Simulation summary

the elementary step CH2CH* + * → CH2C* + H* on Mo(321) was studied in harmonic transition-state theory on rev-vdW-DF2 (remark: this method missed its lab check on barriers), where its log10 of the rate constant of the forward reaction in s⁻¹ at 200 °C equals 10.1, its log10 of the rate constant of the forward reaction in s⁻¹ at 300 °C equals 10.7, its log10 of the rate constant of the forward reaction in s⁻¹ at 400 °C equals 11.1 and its log10 of the reverse rate constant in s⁻¹ at 300 °C, per site at unit coverages equals 5.2. The reaction SnCl4(g) + H* → SnCl3* + HCl(g) (exchange with a surface group; the two bonds swap partners) at a surface Si atom on H-covered Si(111) (1.15 nm² cell) was studied in HSE06-D3(BJ)//r²SCAN+rVV10 (remark: its k-points omit Γ, so the gap may be too wide), where its computed HOMO–LUMO gap of the thin slab before reaction (including surface states) equals 1.68 eV, its slab HOMO energy vs. vacuum before reaction equals -5.24 eV and its E_LUMO − E_vac of the slab before reaction equals -3.56 eV. Within harmonic transition-state theory on rev-vdW-DF2, the Langmuir–Hinshelwood step Ni(CH2CHCH2)* + H* → Ni* + CH3CHCH2* on the Al/Ni-terminated (110) face of NiAl (remark: this method missed its lab check on barriers; the saddle is only one stage's, and another may be higher; DFT didn't follow the whole path) is found to have a log10 of the forward reaction rate per site in s⁻¹ at unit coverages and 200 °C of -0.4, a log10 of the forward reaction rate per site in s⁻¹ at unit coverages and 300 °C of 1.7, a log10 of the forward reaction rate per site in s⁻¹ at unit coverages and 400 °C of 3.2 and a log10 of the reverse rate constant in s⁻¹ at 300 °C, per site at unit coverages of 9.0. the product complex of the gas-phase ligand exchange Ir(acac)(CO)2 + SiH2Cl2 → IrCl(CO)2 + SiH2ClOC(CH3)(CHC(CH3)(O)) (singlet; acac: acetylacetonate) was studied in ωB97X-D3(BJ), where its Si-O bond distance (bond that forms during the reaction) equals 1.71 Å and its MBO(Si–O) for the bond formed during the reaction equals 1.60. Within B3LYP-D4/C-PCM, the third transition state in the aqueous cleavage of the Si-Si bond of Si(OH)-Si under the dimer of a nine-atom cage cut from Si(100) and capped with H (a cluster model of silicon) by OH⁻ (3 further explicit waters, etchant at 1 mol/L, associative path; at this point: H transfer) is found to have a length of the Si–Si bond to the leaving group of 3.942 Å and an imag. freq. (abs. value) of 1006 1/cm. The reaction AlBr3* → Al vacancy + AlBr3(g) at a top Al atom (originally bonded to 4 F and 2 O) on amorphous AlOF (in a rebuilt form of the surface, 1.39 nm² cell) was studied in r²SCAN+rVV10 (remark: not checked against measurements; a state may be metastable; one site of one small amorphous model), where its E_des of the etch product equals 4.48 eV. the gas-phase dissociation AlMe(NEtMe) → AlMe + NEtMe was studied in PBE0-D3(BJ)//ωB97X-D3(BJ) (remark: not checked against measurements), where its D_0 equals 2.37 eV. Within HSE06 on r²SCAN+rVV10 geometries, Si-substituted GaN in the rocksalt structure (cation-site occupancy: 6.25% Si, 2.08% compensating vacancies) (cell and ions relaxed to zero stress, single Ga44Si3N48 SQS cell) (remark: not checked against measurements) is found to have a valence band top measured from that of the wurtzite phase, using anion alignment of -0.96 eV and a ΔEc relative to wurtzite (anion-aligned) of -1.15 eV. Within r²SCAN, a Ga atom (bonded to 4 O; to 5 O without the defect; 2.38 Å from the defect) at an O vacancy (charge 0; the missing O was bonded to 3 Ga; nearest metals Ga at 1.6 Å, Ga at 1.8 Å, Ga at 2.4 Å, Zn at 2.7 Å and Ga at 3.5 Å) in amorphous In-Ga-Zn-O (In:Ga:Zn = 1:2:1) (remark: such values missed their lab check; a learned potential made the glass; the sign means little, as η is near 1) is found to have a C_Q(⁷¹Ga) of -19.4 MHz and an electric field gradient asymmetry parameter of 0.95. Within r²SCAN+rVV10, TiCl4/Al(111), clean surface (associative (non-dissociative) adsorption at 0.91 nm⁻²) is found to have a substrate deformation energy E_def,sub of 0.27 eV, a distortion energy of the adsorbate, E_dist,ads of 3.26 eV, an adsorbate-surface interaction energy relative to the deformed fragments of -4.66 eV, a nonlocal dispersion contribution to the adsorption energy of -0.45 eV, a ΔZPE_ads of 0.00 eV and a highest normal-mode wavenumber of the adsorbate in the harmonic approximation of 375 1/cm. Within RPBE + transition-state theory with r²SCAN vibrations, CuAl (C2/m) (0.2 at.% excess Cu, cell with β = 125°) (remark: the same calculation in r2SCAN missed its lab check on diffusion in compounds; leaves out a mechanism that could be faster; a lower path may exist) is found to have an Arrhenius activation energy of the b-axis net-transport diffusion coefficient (not the tracer one) of Al at 300 °C of 1.35 eV, a log₁₀(Db / cm² s⁻¹) for net Al transport at 100 °C (non-tracer) of -20.3, a log₁₀(Db / cm² s⁻¹) for net Al transport at 300 °C (non-tracer) of -14.1 and a log₁₀(Db / cm² s⁻¹) for net Al transport at 400 °C (non-tracer) of -12.3. SrHgSn (No. 186) (after r2SCAN structural relaxation) was studied in r²SCAN (remark: its Fermi surface is small, so slight doping could change this greatly), where its ρ₀λ product along a (constant mean free path approximation) equals 137 ×10⁻¹⁶ Ω m², its ρ₀λ product along c (constant mean free path approximation) equals 206 ×10⁻¹⁶ Ω m² and its product of bulk resistivity and electron mean free path ρ0λ (constant λ, conductivity averaged over directions) equals 154 ×10⁻¹⁶ Ω m². Within rev-vdW-DF2//r²SCAN+rVV10, the reaction O-H* + HfCl4 → O-HfCl3* + HCl at a full inhibitor layer of bis(dimethylamino)dimethylsilane (bound by SiMe2(NMe2)2 + H* → SiC4H12N* + C2H7N; 2.0 per nm²), less one molecule per cell, on β-Si3N4(0001) surface terminated with 6.0 OH nm⁻² and 6.0 NH nm⁻² (simulation cell cross-section 1.50 nm²) (remark: not checked against measurements; from a constrained structure, not a true saddle; the slab has a lower form) is found to have an apparent barrier (transition state vs. separated reactants) of -0.06 eV, an activation barrier from the adsorbed state of 1.38 eV and a change in transition-state energy on inhibition, inhibited minus uninhibited, most favourable site on each surface of -0.36 eV. Within r²SCAN, Cl_i in Rh (No. 225) (in equilibrium with HCl and H2 at 1 bar each, compound phases excluded) (remark: not checked against measurements; the small cell strains the interstitial, raising its energy) is found to have a log₁₀ ceq (dissolved Cl atoms per host atom, T = 100 °C) of -90.2, a log₁₀ ceq (dissolved Cl atoms per host atom, T = 400 °C) of -52.5 and a log₁₀ ceq (dissolved Cl atoms per host atom, T = 800 °C) of -34.9. the Si–N bond-breaking reaction of SiF3-N(SiH3)2 (a cluster representing silicon nitride) with HF and acetic acid in water (3 more waters included explicitly, 1 mol dm⁻³ etchant with its components already associated, proceeds associatively) was studied in ωB97M-V/C-PCM//B3LYP-D4 (remark: this method missed its lab check; in ωB97M-V/SMD it lies below a neighboring minimum, so is no barrier from that side), where its ΔG_TS4 relative to the sum of the isolated reactants (H transfer, T = 25 °C) equals -16.5 kJ/mol. An O vacancy holding one H (charge 0; as H on metal; the missing O was bonded to 2 In and 2 Zn; nearest metals Zn at 1.7 Å, Zn at 1.7 Å, In at 2.7 Å, Ga at 3.0 Å and In at 3.2 Å) in amorphous InGaZnO4 (cooled at 270 K/ps) was studied in LAK on r²SCAN geometries (remark: not checked against measurements; a learned potential made the glass; the structure isn't a minimum in HSE06; it may ionize in a larger cell; this form is never the stable one in HSE06), where its standard deviation of the complete electron paramagnetic resonance line shape from hyperfine coupling to indium, gallium and hydrogen nuclei equals 613.6 mT, its root-mean-square width of the entire electron spin resonance spectrum arising from indium, gallium and hydrogen hyperfine interactions (neglecting the nucleus that broadens it most) equals 13.8 mT and its spin delocalization (participation ratio, fraction of the ~170-atom cell) equals 0.033. Within B2GP-PLYP-D3(BJ)//ωB97X-D3(BJ), the gas-phase dissociative electron attachment e⁻ + tBuBr → CH3CBrCH3⁻ + CH3 (parent molecule: tert-butyl bromide) (remark: not checked against measurements) is found to have a thermochemical threshold at 0 K of 2.99 eV. an isolated system of one neutral rhodium atom and one neutral silver atom (lowest electronic state found, relative to the separated-atom limit) was studied in scalar-relativistic PBE0 (remark: not checked against measurements), where its interaction potential at an internuclear distance of 0.8 Å equals 572.8 eV, its interaction potential at an internuclear distance of 0.9 Å equals 344.0 eV, its interaction potential at an internuclear distance of 1 Å equals 215.1 eV, its interaction potential at an internuclear distance of 1.1 Å equals 138.5 eV, its interaction potential at an internuclear distance of 1.2 Å equals 89.84 eV and its interaction potential at an internuclear distance of 1.3 Å equals 58.13 eV. polar orthorhombic (Pca21) ZrO2 with Se on 1.56% of the anion sites (stress-free, Zr32O63Se cell, single domain, axis 1 the long one and 3 along the polarization as counted from fluorite) was studied in HSE06 (remark: not checked against measurements), where its elastic stiffness C11 equals 336 GPa, its elastic stiffness C22 equals 380 GPa, its elastic stiffness C33 equals 372 GPa, its elastic stiffness C23 equals 124 GPa, its elastic stiffness C13 equals 92 GPa and its elastic stiffness C12 equals 131 GPa. An Al atom (bonded to O and 2 C, and to O of the surface) of intact adsorbed AlMe2(OiPr) on α-cristobalite SiO2(101) with 4.9 single silanols per nm² (coverage 0.61 per nm²) was studied in PBEsol ΔSCF on r²SCAN+rVV10 geometries (remark: not checked against measurements), where its ΔBE(Al 2p3/2) vs. Al bonded to O and 2 C in AlMe2(OiPr) gas equals -0.59 eV. Within r²SCAN+rVV10//rev-vdW-DF2, the HCOOH + Cl → HCOO + HCl reaction with all species adsorbed on Cu(111) (remark: not checked against measurements) is found to have a surface reaction energy ΔE, each adsorbate in its own cell of 0.89 eV. Within RPBE//rev-vdW-DF2, the reaction CHC(C)C* → CCC* + CH* on Ni(111) (remark: not checked against measurements) is found to have a surface reaction energy ΔE, each adsorbate in its own cell of -0.44 eV. the gas-phase reaction PdMe2(cod) → PdMe(cod) + Me (cod: 1,5-cyclooctadiene) was studied in r²SCAN-D4//PBE0-D3(BJ) (remark: not checked against measurements), where its bond-breaking enthalpy at 298 K equals 228.8 kJ/mol. Within LAK on r²SCAN geometries, an H atom (of a hydroxyl; nearest O at 0.994 and 1.74 Å; its O has Ga at 1.91 Å (which has 5 O), In at 2.23 Å (6 O), Zn at 2.24 Å (6 O)) at interstitial H (charge +1; as a hydroxyl; nearest metals Ga at 2.3 Å, Zn at 2.5 Å, In at 2.6 Å, In at 2.9 Å and Ga at 2.9 Å) in amorphous In-Ga-Zn-O (In:Ga:Zn = 1:3:6) (remark: such values missed their lab check, which had only other elements; a learned potential made the glass) is found to have a ²H C_Q of 0.204 MHz and an electric field gradient asymmetry parameter of 0.06. Within harmonic transition-state theory on optB88-vdW//rev-vdW-DF2, the reaction Cu(acac)2* → Cu(CH3C(O)CHC(CH2)O)(acac)* + H* on Al-terminated θ-CuAl2(001) precovered with 2.7 CH3CH(CH2)CH3 per nm² (1.83 nm² cell, acac: acetylacetonate) (remark: the same calculation in rev-vdW-DF2 missed its lab check on clean surfaces' barriers; the surface itself rearranges; it may split as it lands; the search may have missed a lower arrangement of the layer; may be too fast, as any rise to the separated fragments isn't counted) is found to have a log10 of the rate constant of the forward reaction in s⁻¹ at 200 °C of 2.7, a log10 of the rate constant of the forward reaction in s⁻¹ at 300 °C of 4.3 and a log10 of the rate constant of the forward reaction in s⁻¹ at 400 °C of 5.5. Within r²SCAN, C on Si's site with added H near the interface of SiO2 on the polar faces of 4H-SiC (3.2 Å into the 4H-SiC from interface 1, the Si face, (0001), of 4H-SiC against SiO2) (remark: one site in one model; the passivant doesn't stay bonded at the defect; not checked against measurements) is found to have a passivation energy E_pass vs. H2 molecules at EF = Ev + Eg/2 of 4H-SiC (exothermic if negative) of 0.03 eV. the gas-phase protolysis Ti(N(CH3)2)4 + HCl → Ti(N(CH3)2)3Cl + HN(CH3)2 was studied in ωB97X-D3(BJ), where its molar reaction entropy ΔrS at T = 298 K and p = 1 bar equals 20.4 J/(mol K) and its reaction zero-point energy change ΔE_ZPE equals 17.0 kJ/mol. Within r²SCAN on r²SCAN+rVV10 geometries, a C atom (in C4H10AlO; bonded to 3 H and Al) of reacted AlMe2(OiPr) (split into C4H10AlO (on W) and CH3 (on W)) on uncovered (110) face of tungsten (at a coverage of 0.88/nm²) (remark: other products may be lower) is found to have a ground-state q_Bader(C) of -0.72 e. Within r²SCAN+rVV10, monoclinic P21/c HfO2 with 3.12% cation-site Sr doping and 1.56% of O sites vacant for charge compensation (film constrained in plane to the (111) net of the polar phase, biaxially strained by 0%, own lowest-energy orientation, alloy modeled by one Hf31SrO63 SQS) (remark: not checked against measurements; the monoclinic phase is strongly distorted) is found to have a pseudocubic lattice parameter, shortest axis of 5.060 Å, an intermediate axis length of the pseudocubic unit cell of 5.161 Å and a max(apc, bpc, cpc) of 5.400 Å. Within ωB97M-V without VV10//ωB97X-D3(BJ), gaseous In(NEtMe)2 (name: bis(ethylmethylamido)indium) is found to have a permanent dipole moment (PDM) of 0.65 D. Within r²SCAN with half a core hole, an O atom (neighbours Ga at 1.86 Å (which has 4 O), Zn at 2.07 Å (4 O), Zn at 2.09 Å (4 O), In at 2.19 Å (5 O); 2.15 Å from the defect) at an O vacancy (charge 0; the missing O was bonded to 1 In, 1 Ga and 1 Zn; nearest metals In at 1.9 Å, Zn at 2.0 Å, Ga at 2.0 Å, Zn at 3.2 Å and Zn at 3.3 Å) in amorphous In-Ga-Zn-O (In:Ga:Zn = 1:1:4) (broadened by 1 eV, energy scale aligned to the experimental peak of ZnO) (remark: not checked against measurements; a learned potential made the glass; it may ionize in a larger cell) is found to have a peak absorption cross section at the oxygen K edge (1st peak out of 3) of 1.17 Mb, an O K-edge absorption cross section at the 2nd of 3 peaks of 0.72 Mb and a peak absorption cross section σ_peak at the oxygen K edge (3rd peak out of 3) of 0.79 Mb. Within r²SCAN+rVV10, Mg adatom on free-standing graphene with a hexavacancy (one six-membered ring missing) whose 6 rim atoms are replaced by N (adsorbed state, relaxed) is found to have a net atomic charge of Mg from Bader analysis of 1.75 e and a shortest Mg-N distance of 2.10 Å.